First-principles data

With PET-OMat-S+D3(BJ) (machine-learned potential), we obtain for a neutral Ga vacancy (site 4 of 6) in Ga6AlSb7 in P1 (28-atom cell, from the pure elements) a defect formation enthalpy ΔHf of 1.88 eV.
Calculations on a neutral Ru vacancy in Mo2CrRuN4 in P3m1 (32-atom cell, from the pure elements) with HSE06 (remark: doubtful: it includes the strain energy of another functional's geometry) yield a defect formation enthalpy ΔHf of -2.73 eV.
With vdW-DF2, we obtain for neutral Fe on the Al site in Fe6Al2B in P-62m, No. 189 (vs. pure elements, 27 atoms/cell) (remark: doubtful: it includes the strain energy of another functional's geometry) a defect formation enthalpy ΔHf of 1.21 eV.
With SOGGA, we obtain for a neutral Ge vacancy defect in TaGe2 in P3_112, No. 151 (Ge-rich environment, 27 atoms per supercell) (remark: doubtful: it includes the strain energy of another functional's geometry) a defect formation enthalpy ΔHf of 1.89 eV.
With r²SCAN+rVV10, we obtain for neutral Ni on the Ge site in Ni5GeS2 in I4/mmm, No. 139 (vs. pure elements, 32 atoms/cell) (remark: doubtful: the cells may be in different spin or electronic states, so their differences needn't come from the stated change) a defect formation enthalpy ΔHf of 1.51 eV.
With r²SCAN+SOC, we obtain for neutral Au on the Si site in YAu2Al4Si in P4/nmm, No. 129 (vs. pure elements, 32 atoms/cell) (remark: doubtful: it includes the strain energy of another functional's geometry) a defect formation enthalpy ΔHf of -0.50 eV.
Calculations on neutral Ga on the La site in LaCu2GaGe in I4mm, No. 107 (vs. pure elements, 25 atoms/cell) with r²SCAN+SOC (remark: doubtful: it includes the strain energy of another functional's geometry) yield a defect formation enthalpy ΔHf of 4.06 eV.
Calculations on a neutral Y vacancy defect in YAlSi in P31m, No. 157 (vs. pure elements, 54 atoms/cell) with r²SCAN yield a defect formation enthalpy ΔHf of 2.90 eV.
With HSE06, we obtain for a neutral S vacancy defect (site 1 of 2) in Y4SiSeS2 in P2/m, No. 10 (vs. pure elements, 32 atoms/cell) (remark: doubtful: it includes the strain energy of another functional's geometry) a defect formation enthalpy ΔHf of 4.74 eV.
With HSE06+D3(BJ), we obtain for a neutral S vacancy (next to 1 Pt and 2 Sn) in TiSn2PtS8 in P2/m (24-atom cell, from the pure elements) (remark: doubtful: it includes the strain energy of another functional's geometry) a defect formation enthalpy ΔHf of 1.98 eV.
With r²SCAN, we obtain for a neutral Cu vacancy defect (site 2 of 5) in Y2Cu7Al in P-4m2, No. 115 (vs. pure elements, 40 atoms/cell) a defect formation enthalpy ΔHf of 0.93 eV.
Calculations on the neutral C interstitial in Y6Rh5Ga in C2/m, No. 12 (vs. pure elements, 24 atoms/cell) with vdW-DF (remark: doubtful: it includes the strain energy of another functional's geometry) yield a defect formation enthalpy ΔHf of 0.90 eV.
Calculations on a neutral Bi-on-Y antisite in LaYBiTe in R3m (52-atom cell, from the pure elements) with r²SCAN yield a defect formation enthalpy ΔHf of 3.02 eV.
With r²SCAN, we obtain for a neutral Ir vacancy in CaIr2SiGe in I4mm (25-atom cell, from the pure elements) a defect formation enthalpy ΔHf of 2.07 eV.
Calculations on a neutral In vacancy defect in InGa3As4 in P3m1, No. 156 (vs. pure elements, 32 atoms/cell) with PET-MAD-S 1.6 (machine-learned potential) yield a defect formation enthalpy ΔHf of 3.11 eV.
Calculations on a neutral La vacancy defect in CaLa2SnN in P4/mmm, No. 123 (vs. pure elements, 30 atoms/cell) with r²SCAN+rVV10+SOC yield a defect formation enthalpy ΔHf of 1.46 eV.